DFT results

According to r2SCAN+D3(BJ), Hf2Zr2S5Se3 (Pm) has an a of 6.393 Å, a lattice parameter b of 3.695 Å and a lattice constant c of 11.99 Å. According to r2SCAN meta-GGA, the (0001) surface of AmCl3 (P63/m) (8.2 Å film) has a calculated Eg of 0.20 eV.